DFT results

r²SCAN predicts that Ag3PS4 (Pmn21) has a maximum e33 over all directions of 0.79 C/m² and a highest e31,f under substrate clamping of 1.18 C/m². r²SCAN predicts that lithium triniobate (LiNb3O8) (No. 8) has a maximum e33 over all directions of 1.88 C/m², a maximum d33 over all directions of 24.0 pC/N, a maximum shear piezoelectric response d_shear of 29.0 pC/N, a magnitude of the hydrostatic piezoelectric coefficient dh of 3.0 pC/N, a highest longitudinal piezoelectric coefficient g of 83.5 mV m/N and a square of the maximum thickness-mode electromechanical coupling factor of 9.0 %.